{"compound": "monoclinic C6Br6", "space_group": "P2_1/c, #14", "system": "at the lattice parameters of C6I6", "method": "GW (G₀W₀@r2SCAN)", "theoretical VBM–CBM gap [eV]": 5.3}
{"compound": "tetragonal Ti2Ir4Ni2B", "space_group": "I4/mmm, #139", "method": "HSE06", "near-Fermi-level density of states (DOS, window half-width ≈ 0.2 eV) [states/eV per atom]": 0.505}
{"compound": "triclinic C34H44", "space_group": "P-1, #2", "method": "HISS", "remark": "doubtful", "CBM effective mass [m_0]": 4.24}
{"compound": "monoclinic ordered Zr0.5Ti0.5Te2", "space_group": "P2/m, #10", "system": "under uniaxial strain of -1% in the [001] direction", "method": "LDA", "E(ε) − E(0) [meV/atom]": 0.675, "uniaxial tensile stress (negative in compression) [GPa]": -0.828}
{"compound": "rhombohedral HfPd4Al3", "space_group": "R-3m, #166", "system": "biaxially strained by -3% in the (0001) plane, cell otherwise fixed", "method": "r2SCAN", "average nearest-neighbor distance ⟨d_NN⟩ [Å]": 2.587, "shortest Hf–neighbor distance in the first coordination shell [Å]": 2.699, "longest Hf bond length in the first coordination shell [Å]": 2.771}
{"compound": "monoclinic C34H24Te2", "space_group": "C2/c, #15", "method": "rVV10", "CBM effective mass [m_0]": 1.32}
{"compound": "cubic NaBaHgBi", "space_group": "F-43m, #216", "system": "+0.5% biaxial strain parallel to (111)", "method": "LMBJ", "CBM effective mass [m_0]": 0.22}
{"compound": "CuSnSb2", "space_group": "I-42d", "method": "BEEF-vdW", "atomic volume [A^3/atom]": 31}
{"compound": "Nb4ZnC2As", "space_group": "P-6m2", "method": "PET-OMAD-S (machine-learned potential)", "atomic volume [A^3/atom]": 14}
{"compound": "trigonal PtZrSnSe6", "space_group": "P312, #149", "method": "r2SCAN", "theoretical min. direct gap [eV]": 1.096}
{"compound": "tetragonal V5MoC4", "space_group": "P4/m, #83", "method": "PBEsol", "theoretical VBM–CBM gap [eV]": 0.0}
{"compound": "Hf2SnS5Se", "space_group": "P3m1", "method": "r2SCANh", "theoretical VBM–CBM gap [eV]": 1.4}